With r2SCAN, we obtain for PuReB2 [Pnma, No. 62] an electronic DOS at the Fermi energy of 0.75 per eV per atom.